Computed values

Formula	Space group	Theory	Energy of formation [eV per atom]
ordered GeS1.25Se0.75	Pm, monoclinic	rVV10	-0.20
ZrTiY	P3m1, trigonal	rev-vdW-DF2	0.22
Mg2Ni3W	P4/mmm, tetragonal	DFT-PBEsol	-0.06
CuTa	Pnma, orthorhombic	PET-OMat-S (machine-learned potential)	0.19
Ti2Ta	Cmmm, orthorhombic	DFT-PBEsol	0.10
C15 TaV2	Fd-3m	DFT-PBEsol	-0.11
BaCaCu2Ga2	P-3m1	DFT-PBEsol	-0.26
CoMn3B2	Fmm2, orthorhombic	r2SCAN+rVV10	-0.29